DFT results

monoclinic Sc8Ru2Al in Cm, No. 8, tungsten replacing scandium (5-fold site), 1 out of 24 by PET-OMat-S (machine-learned potential) -> substitution energy E_sub 1.7 eV
SrAgZn2In in C2, Li substituting for Ag, 1 in 5 by r²SCAN -> substitution energy E_sub 0.2 eV
monoclinic PdCu5Zn6 in C2/m, No. 12, gold replacing zinc (next to 6 Cu, 2 Pd and 4 Zn), 1 out of 18 by OFR2 (remark: doubtful: it includes the strain energy of another functional's geometry) -> substitution energy E_sub 0.1 eV
CaTi2O4 in Cmcm, Ta substituting for Ti, 1 in 12 by HSE06 -> substitution energy E_sub 2.3 eV
tetragonal BaAu2Ga2 in P4/nmm, No. 129, aluminum replacing gallium (4-fold site), 1 out of 16 by r2SCAN+SOC (remark: doubtful: it includes the strain energy of another functional's geometry) -> substitution energy E_sub -0.1 eV
tetragonal dizirconium silicide in I4/mcm, No. 140, manganese replacing zirconium, 1 out of 16 by r²SCAN (remark: doubtful: it includes the strain energy of another functional's geometry) -> substitution energy E_sub 1.7 eV
CuAu-ordered copper indium sulfide, iron replacing indium, 1 out of 8 by r²SCAN -> substitution energy E_sub 0.6 eV
rhombohedral Sb2Se2Te in R3m, No. 160, chlorine replacing tellurium, 1 out of 7 by MACE-MPA-0 (machine-learned potential) (remark: doubtful: it includes the strain energy of another functional's geometry) -> substitution energy E_sub -0.7 eV